According to r²SCAN, orthorhombic ordered In₀.₅Ga₀.₅P₀.₅As₀.₅ (Pmm2) has a longest center-to-vertex distance in the Ga coordination polyhedron of 2.464 angstrom.
At the PBE0-1/3 level, hcp Ar (under 4 GPa pressure) shows a computed minimum direct energy gap of 12.42 eV. Experimentally, Ar (solid, Fm-3m) at ambient pressure has a band gap of 14.17 eV (exciton absorption spectrum).